Formula & Space group & System & Functional & Remark & γ$_{surf}$ [J/m^2] & measured \\
\hline
(100) orthorhombic nickel germanide surface & - & t$_{film}$ = 10.6 Å & PBEsol & - & 2.0 & - \\
(110) ordered Rb$_{0.5}$K$_{0.5}$Br$_{0.5}$I$_{0.5}$ surface & #123 & t$_{film}$ = 14.1 Å & PBE & - & 0.1 & - \\
(010) Ag2 Al3 Co2 surface & #8 & t$_{film}$ = 7.1 Å & PBE & - & 1.6 & - \\
(110) Li1 N3 Si2 surface & #36 & t$_{film}$ = 13.8 Å & revTPSS & doubtful: it includes the strain energy of another functional's geometry & 1.8 & - \\
(11$\bar{2}$0) C1 Hf1 Mo1 N1 surface & #156 & t$_{film}$ = 5.9 Å & PET-OMat-S (machine-learned potential) & - & 2.4 & - \\
(11$\bar{2}$0) Bi1 Cu2 Sn1 surface & #187 & t$_{film}$ = 6.4 Å & optB88-vdW & - & 0.9 & - \\
(010) Ga1 In2 Sb3 surface & #44 & t$_{film}$ = 20.3 Å & r²SCAN+rVV10 & doubtful: it includes the strain energy of another functional's geometry & 0.6 & - \\
(10$\bar{1}$1) Cu1 Pt1 surface & #166 & t$_{film}$ = 9.2 Å & SevenNet-0 (machine-learned potential) & - & 1.6 & - \\
BaCuNiAs2 & I-4m2 & (100) surface, 4.2 Å film & PBE & - & 0.6 & - \\
(010) Nb1 Sn2 surface & #70 & t$_{film}$ = 5.0 Å & PBE & - & 1.0 & - \\
PbCd4S5 & C2/m & (010) surface, 7.8 Å film & WC & - & 0.7 & - \\
BaSi & Cmcm & (100) surface, 9.9 Å film & PBEsol & - & 0.8 & - \\
(010) Au1 Bi1 Co1 In1 surface & #31 & t$_{film}$ = 14.2 Å & PET-OMat-S (machine-learned potential) & - & 0.6 & - \\
(100) Au1 Cu2 Sn1 surface & #40 & t$_{film}$ = 8.7 Å & PBEsol & - & 1.0 & - \\
(11$\bar{2}$0) ordered TaAs$_{0.5}$P$_{0.5}$ surface & #187 & t$_{film}$ = 8.3 Å & PET-OMat-S (machine-learned potential) & - & 2.0 & - \\
(111) bcc niobium metal surface & - & t$_{film}$ = 17.9 Å & PBE & doubtful: it includes the strain energy of another functional's geometry & 2.4 & Nb (Im-3m): mean surface energy = 2.1 J/m² (high temperature, near melting point) \\